DFT results

Ti6PdSb in No. 200 was studied in PBEsol with the coupling to phonons, where its Sommerfeld coefficient γ equals 27.07 mJ/(mol K²). V3GeC in Cmcm was studied in r²SCAN, where its width of the hyperbolic range of photon energy equals 0.00 eV, its chroma C* equals 5, its lightness L* equals 77, its redness a* equals 1, its yellowness b* equals 5 and its least plasma energy over polarisations equals 2.41 eV. Measurements on MgTe (phase not stated) find a density of 3.86 g/cm³ and a cohesive energy of 571 kJ/mol (heats of formation). Within r²SCAN+rVV10, MgTe in No. 225 is found to have a density of 4.85 g/cm³ and a cohesive energy of 3.15 eV/atom. SrGaGe in No. 156 was studied in r²SCAN, where its magnetic moment equals 0.00 μB/atom.